1. triclinic ordered CuAlSeTe0.5S0.5 [P1]: PBEsol+D3(BJ) (remark: doubtful: it includes the strain energy of another functional's geometry) energy of mixing ΔE_mix (reference states: CuAlSeTe and CuAlSeS, both in space group Cc) 14.83 meV/atom